First-principles data

crystal & symmetry & method & result \\
\hline
Na2InSn & P-3m1 & r2SCAN+rVV10 & ρ 4.31 g/cm^3; energy relative to the most stable decomposition products 7 meV atom⁻¹; cohesive energy of the solid 2.35 eV/atom; DOS at the Fermi level 0.10 per eV per atom \\
B2 CaHg & - & GGA-PBEsol & magnetization M 0.00 μB per atom \\